Computed values

We ran r²SCAN with semicore states on an O atom (bonded to 2 In, 1 Ga and 1 Zn at 1.91 to 2.16 Å) in underdense amorphous InGaZnO4 of density 5.24 g/cm³ (defect-free, quenched sample 6) (remark: such values missed their lab check; a learned potential made the glass) and found that its ¹⁷O quadrupolar coupling constant C_Q is -2.09 MHz.